{"formula": "the aqueous equilibrium [Rh(H2O)6]³⁺ + C3H4N2 ⇌ [Rh(C3H4N2)(H2O)5]³⁺ + H2O", "case": "ligand, in any protonation state: pyrazole", "xc": "LC-ωPBE-D3(BJ)/SMD//B3LYP-D4 with no outer waters", "remark": "the same calculation in ωB97M-V/SMD missed its lab check; the method's mean absolute error on like measurements is 10.4 log units", "log10 of the complex formation constant at 25 °C": 10.9}
{"formula": "initially clean TiO2-terminated tetragonal SrTiO3(001) slab with 14.9 HF per square nanometre adsorbed", "case": "1.21 nm² supercell", "xc": "r²SCAN+rVV10", "remark": "a rebuilt layer, which a real surface needn't reach; from a provisional projection", "initial-state average ICOHP of the back bonds to O left unbroken, for surface Ti that gains 2 added F neighbors [eV]": -4.88, "final-state average ICOHP of the unbroken back bonds to O of surface Ti atoms having 2 added F neighbors [eV]": -4.97}
{"formula": "molybdenite (molybdenum disulfide)", "sg": "P6_3/mmc, no. 194", "case": "C_{S}, total magnetic moment 0 μB for q = 0 and 1 μB for q = -1", "xc": "HSE06", "(0/-1) acceptor level above the valence band [eV]": 0.59, "(0/-1) acceptor level below the conduction band [eV]": 0.74}
{"formula": "amorphous HfO2 bearing 6.7 fluorine atoms per square nanometer", "case": "Zn atom (bonded to 2 C, and to Hf of the surface) of intact adsorbed ZnEt2, coverage = 0.84/nm2", "xc": "PBEsol ΔSCF on r²SCAN+rVV10 geometries", "remark": "not checked against measurements; one small patch, and a learned potential made the glass; the surface is metastable, as it has a lower form; a bond of the surface opens", "Zn 2p3/2 binding energy shift with respect to the Zn atom bonded to 2 C in ZnEt2 vapour [eV]": -0.80}